First-principles data

1. Na7Al2Sb5 [P2_1/m, no. 11]: DD-r²SCANH with spin-orbit coupling calculated band gap 0.93 eV
2. magnesium pyrosulfate [P-1, no. 2]: DFT (r2SCAN) depth of the self-trapped hole's level 2.63 eV, hole self-trapping energy 1.07 eV
3. Ra3Ru2O7 [I4/mmm, no. 139]: DFT (r2SCAN) density 9.03 g/cm³, energy above competing phases 42 meV/atom, cohesive energy 5.14 eV/atom, states at Fermi level 0.18 per eV per atom
4. Ca23MnHf4O32 [Cmmm, no. 65], (001) surface: DFT (r2SCAN) surface energy 0.83 J/m²
5. Sc8Te [I4/mmm]: DFT-PBEsol energy of formation -0.20 eV per atom
6. CuCdIn4 [P4/mcc, no. 124]: r²SCAN+rVV10 shear modulus 20 GPa, Young's modulus 53 GPa
7. Sc2PdGe [P2_1/m, no. 11], (100) surface: DFT (r2SCAN) surface energy 1.13 J/m²
8. AgIn2AsS2 [I-4m2, no. 119]: DFT (r2SCAN) volume 25.9 Å³ per atom
9. Sc4GeN3 [P6_3/mmc, no. 194]: DFT (r2SCAN) volume 13.3 Å³ per atom
10. YWN2 [P-1, no. 2], neutral tungsten vacancy, tungsten-rich environment: r²SCAN+rVV10 defect formation energy 0.76 eV
11. NaTbSe2 [R-3m], (10-14) surface: HSE06, as a correction to r²SCAN+rVV10 (remark: about 1.8 eV less on a face of like energy; 4f levels left out) ionisation energy by HSE06 5.49 eV, electron affinity by HSE06 2.90 eV
12. Mg2Ga2Se5 [P-3m1]: DFT (r2SCAN) volume 23.8 Å³ per atom